compound; space group; case; theory; result
HfFe5; F-43m; neutral C interstitial, 24-atom cell; r2SCAN meta-GGA; "density of states within about 0.4 eV of the Fermi energy 0.473 states/eV per atom; spin polarization near EF -21.50 %; net μ_spin per cell 47.09 μ_B; largest local magnetic moment (spin contribution) 3.110 μ_B"
Au1 Sn1 Sr1 Zn2; I4mm; neutral missing Au atom, 25-atom supercell; r2SCAN+D3(BJ)+SOC; density of states within about 0.4 eV of the Fermi energy 0.351 states/eV per atom
Pd1 Pt2 Sc3 Sn3; P-62m; -; HSE06 hybrid DFT; density of states within about 0.4 eV of the Fermi energy 0.238 states/eV per atom
Ag1 Mg3 Pd12; P4/mmm; neutral missing Pd atom (site 2 of 5), 32-atom supercell; r2SCAN+D3(BJ)-ATM; density of states within about 0.4 eV of the Fermi energy 0.790 states/eV per atom
P6 Sc5 Zr1; C2/m; neutral Zr-on-Sc antisite defect (site 2 of 3), 36-atom supercell; DFT-LDA; density of states within about 0.4 eV of the Fermi energy 0.250 states/eV per atom
Bi1 Cu4 Ni6 Sn3; Cm; -; r2SCAN meta-GGA; density of states within about 0.4 eV of the Fermi energy 0.511 states/eV per atom
C2 Hf1 Ta1 V1; R3m; -; TM; density of states within about 0.4 eV of the Fermi energy 0.450 states/eV per atom
Al1 Au1 Ni1 Zr1; P-6m2; neutral missing Zr atom (8-fold site), 32-atom supercell; DFT (PBEsol); density of states within about 0.4 eV of the Fermi energy 0.527 states/eV per atom
Ag1 As3 Ca2 Cu4; C222; Se substitutional on As (4-fold site), substituted fraction x = 1/9; optPBE-vdW; density of states within about 0.4 eV of the Fermi energy 0.295 states/eV per atom
Au16 In9 Pd2; Cm; intermediate pair configuration; r2SCAN+SOC; density of states within about 0.4 eV of the Fermi energy 0.315 states/eV per atom
Fe3 P4 Ru1; C2; -; DFT (PBEsol); "density of states within about 0.4 eV of the Fermi energy 0.617 states/eV per atom; isotropic shear modulus μ (Hill approximation) 71.57 GPa; Hill-averaged Young's modulus 193.7 GPa; highest Γ-point phonon frequency of the simulation cell 464.1 cm⁻¹; RuP–FeP mixing energy (Immm endmembers as reference) 29.77 meV/atom; Hill-averaged Poisson ratio 0.353"
La4 Mg1 Zn3; Pmmm; -; vdW-DF3-opt1; density of states within about 0.4 eV of the Fermi energy 0.985 states/eV per atom